We ran r2SCAN+D4 on Ga2SeS (R3m) (+1% biaxial strain in the (0001) plane) and found that its volume is 23 Å³ per atom.

We ran DFT (PBEsol) on a sheet of GeSeTe (+0.5% biaxial strain in its plane) (remark: doubtful) and found that its work function is 5.2 eV.

We ran r2SCAN+rVV10 on SiMnSe4 (C2/m) ((100) biaxial strain, ε = -0.5%) and found that its density of states within about 0.2 eV of the Fermi level is 0.122 states/eV per atom, its spin polarisation near the Fermi level is 18.90 %, its largest spin moment on one atom is 3.232 μB, its energy relative to the unstrained cell is 0.423 meV/atom and its mean in-plane stress, positive in tension is -0.712 GPa.

We ran HSE06 hybrid DFT on Cs3RbRhO4 (Cm) (+1.8% shear strain between [010] and [100]) and found that its largest spin moment on one atom is 1.705 μB, its energy relative to the unstrained cell is 0.230 meV/atom and its shear stress is 0.159 GPa.